Simulation summary

crystal	space group	method	theoretical E$_{g}$ [eV]	observed
potassium perchlorate	P6$_{2}$22	DD-r2SCANH	11.40	KClO4 (Pnma): band gap 6.0 eV (approximate value)
Ti$_{2}$CoIr	Fm$\bar{3}$m	r2SCAN	0.00	-